Simulation summary

Within r2SCAN, Cs2SnHg2Te4 (space group C2/m, no. 12) is found to have a calculated direct gap Eg,dir of 0.872 eV.
Cd substituting for Sb in Hf4AlC2Sb (space group P-6m2) (1 in 4) was studied in r2SCAN, where its lattice constant a equals 3.304 angstrom, its unit-cell edge length c equals 14.26 angstrom, its mean dopant-site bond length (CN = 12) equals 3.169 angstrom and its change in cell volume per atom equals -0.005 %.
The point defect Pt_Bi^{×} (site 2 of 2) in PtPd12Bi3 (space group P4/mmm, no. 123) (pure-element reservoirs, 32-atom supercell) was studied in MS-B86bl (remark: doubtful: it includes the strain energy of another functional's geometry), where its formation energy E_f equals 1.22 eV.
Within r2SCAN, the (001) surface of AuIn3 (space group Pmmn) (18.1 Å film) is found to have an average nearest-neighbor distance of 2.869 angstrom, a geometric slab thickness excluding atomic radii of 15.60 angstrom and a minimum nearest-neighbour distance of 2.812 angstrom.